PbSbAsO6 (space group P312)
functional: r2SCAN meta-GGA
transverse speed of sound in a polycrystal: 2.827 km/s
elastic Debye temperature: 392.8 K